First-principles data

Formula; Space group; Case; Method; Remark; Result
L12 HfIr3; -; -; PBE; -; "density of states within about 0.2 eV of the Fermi energy 0.721 states/eV per atom; Fermi velocity averaged over the Fermi surface 4.802 10⁵ m/s"
C3HfTa2; I4/mmm; -; r2SCAN; -; density of states within about 0.2 eV of the Fermi energy 0.270 states/eV per atom
CHf4N3; Pm-3m; -; PBEsol; -; density of states within about 0.2 eV of the Fermi energy 0.257 states/eV per atom
B2 AlIr; Pm-3m; at 8 GPa; AM05; doubtful; density of states within about 0.2 eV of the Fermi energy 0.210 states/eV per atom
Al2MoN2Ti3; P3m1; -; r2SCAN; -; density of states within about 0.2 eV of the Fermi energy 0.402 states/eV per atom
face-centered cubic lead; -; -; r2SCAN+rVV10; -; "density of states within about 0.2 eV of the Fermi energy 0.477 states/eV per atom; Fermi velocity averaged over the Fermi surface 14.81 10⁵ m/s"
Tl; P63/mmc; -; AM05; -; "density of states within about 0.2 eV of the Fermi energy 0.437 states/eV per atom; Fermi velocity averaged over the Fermi surface 11.07 10⁵ m/s"
Zr3Sc; Pm-3m; -; PBEsol; -; "density of states within about 0.2 eV of the Fermi energy 1.458 states/eV per atom; Fermi velocity averaged over the Fermi surface 3.537 10⁵ m/s; direction-averaged Drude plasma frequency 5.010 eV; ρ0λ averaged over transport directions 8.199 10⁻¹⁶ Ω m²"
Rh (rhodium metal); Fm-3m; -; WC; -; "density of states within about 0.2 eV of the Fermi energy 1.269 states/eV per atom; Fermi velocity averaged over the Fermi surface 6.207 10⁵ m/s"
NiAs-type CuSn; P63/mmc; +2% uniaxial strain along [0001]; r2SCAN; -; "density of states within about 0.2 eV of the Fermi energy 0.323 states/eV per atom; Fermi velocity averaged over the Fermi surface 11.82 10⁵ m/s; direction-averaged Drude plasma frequency 8.229 eV; free-carrier plasma energy in the ab plane 8.540 eV; Drude plasma frequency for light polarized along c 7.569 eV; ρ0λ averaged over transport directions 9.177 10⁻¹⁶ Ω m²"
NbSe (niobium monoselenide); Pm-3m; -; LDA; -; density of states within about 0.2 eV of the Fermi energy 0.531 states/eV per atom
B2 AgMg; Pm-3m; +2.4% biaxial strain in the (110) plane, other dimensions held; optB88-vdW; -; "density of states within about 0.2 eV of the Fermi energy 0.289 states/eV per atom; Fermi velocity averaged over the Fermi surface 12.84 10⁵ m/s; direction-averaged Drude plasma frequency 8.447 eV; ρ0λ averaged over transport directions 9.356 10⁻¹⁶ Ω m²; mean in-plane stress σ∥ (positive = tensile) 3.480 GPa"
Lu (lutetium); P63/mmc; -; PBE; -; "density of states within about 0.2 eV of the Fermi energy 1.699 states/eV per atom; Fermi velocity averaged over the Fermi surface 3.047 10⁵ m/s"
GeHf2; I4/mcm; -; BLYP; doubtful: the k-mesh, or the interpolation on it, may be too coarse; density of states within about 0.2 eV of the Fermi energy 0.418 states/eV per atom
AuHf2; I4/mmm; -; WC; -; "density of states within about 0.2 eV of the Fermi energy 0.364 states/eV per atom; Fermi velocity averaged over the Fermi surface 4.939 10⁵ m/s"
HfN3NbTi; I4mm; on the lattice of HfZrTiN3; LDA; -; density of states within about 0.2 eV of the Fermi energy 0.358 states/eV per atom
Mo2N (dimolybdenum nitride); P42/mnm; -; r2SCAN; -; density of states within about 0.2 eV of the Fermi energy 0.669 states/eV per atom
D022 NbAl3; I4/mmm; -; LDA; -; density of states within about 0.2 eV of the Fermi energy 0.129 states/eV per atom
3R-calcium disilicide; -; -; PBEsol; -; "density of states within about 0.2 eV of the Fermi energy 0.286 states/eV per atom; Fermi velocity averaged over the Fermi surface 4.050 10⁵ m/s; shear modulus (VRH average) 48.02 GPa; E_VRH 115.7 GPa; elastic constant C11 134.2 GPa; elastic constant C12 41.00 GPa"
NTaW; P3m1; on the lattice of TaWC; PBEsol; -; "density of states within about 0.2 eV of the Fermi energy 0.597 states/eV per atom; Fermi velocity averaged over the Fermi surface 6.054 10⁵ m/s; direction-averaged Drude plasma frequency 7.154 eV; free-carrier plasma energy in the ab plane 6.763 eV; Drude plasma frequency for light polarized along c 7.876 eV; ρ0λ averaged over transport directions 6.405 10⁻¹⁶ Ω m²"
Rb (rubidium); Im-3m; +1.6% biaxial strain in the (001) plane; LDA; -; "density of states within about 0.2 eV of the Fermi energy 0.888 states/eV per atom; Fermi velocity averaged over the Fermi surface 7.029 10⁵ m/s"
LaB6 (lanthanum hexaboride); Pm-3m; at 5 GPa; r2SCAN; -; density of states within about 0.2 eV of the Fermi energy 0.120 states/eV per atom
LaRhSi3; I4mm; -; PBEsol; -; "density of states within about 0.2 eV of the Fermi energy 0.354 states/eV per atom; direction-averaged Drude plasma frequency 4.118 eV; free-carrier plasma energy in the ab plane 4.277 eV; Drude plasma frequency for light polarized along c 3.780 eV; ρ0λ averaged over transport directions 16.96 10⁻¹⁶ Ω m²; ab-plane ρ × λ 15.98 10⁻¹⁶ Ω m²"
A15 triniobium tin; -; -; r2SCAN+SOC; -; density of states within about 0.2 eV of the Fermi energy 1.385 states/eV per atom
TaTiW2; P4mm; -; PBE; -; "density of states within about 0.2 eV of the Fermi energy 1.192 states/eV per atom; Fermi velocity averaged over the Fermi surface 4.135 10⁵ m/s"
A15 V3Si; Pm-3n; -; LDA (VWN); -; density of states within about 0.2 eV of the Fermi energy 1.567 states/eV per atom
MoN2W; P-6m2; on the lattice of TiMoN2; PBE; -; "density of states within about 0.2 eV of the Fermi energy 0.503 states/eV per atom; Fermi velocity averaged over the Fermi surface 6.337 10⁵ m/s"
rock salt scandium nitride; Fm-3m; +2.25% biaxial strain in the (001) plane, other dimensions held; PW91; -; "density of states within about 0.2 eV of the Fermi energy 0.018 states/eV per atom; E_strained − E_unstrained 16.02 meV/atom; mean in-plane stress σ∥ (positive = tensile) 9.650 GPa"
Ag3Ga; P-3m1; -; PBEsol; -; "density of states within about 0.2 eV of the Fermi energy 0.281 states/eV per atom; Fermi velocity averaged over the Fermi surface 10.46 10⁵ m/s; direction-averaged Drude plasma frequency 8.243 eV; free-carrier plasma energy in the ab plane 8.426 eV; Drude plasma frequency for light polarized along c 7.864 eV; ρ0λ averaged over transport directions 8.823 10⁻¹⁶ Ω m²"
Pd2AuSbSn; P3m1; -; PBEsol; -; "density of states within about 0.2 eV of the Fermi energy 0.391 states/eV per atom; elastic constant C11 153.8 GPa; elastic constant C12 124.2 GPa; elastic constant C13 98.23 GPa; elastic constant C33 183.6 GPa; elastic constant C44 1.58 GPa"
BaH2V2; P-3m1; -; PW91; -; density of states within about 0.2 eV of the Fermi energy 0.951 states/eV per atom
Ta3Sb; Pm-3n; -; r2SCAN; -; density of states within about 0.2 eV of the Fermi energy 0.322 states/eV per atom